DFT results

crystal; space group; method; cell volume per atom [Å³ per atom]
BaPb2Br3I3; P-6; DFT-PBEsol; 32.4